DFT results

With r2SCAN+U, we obtain for LiVF4 (P21/c, no. 14) a computed bandgap energy of 1.79 eV.
Calculations on Fe2GaMoO6 (R3, no. 146) with HSE06 yield a magnetic moment per atom of 0.70 μ_B/atom.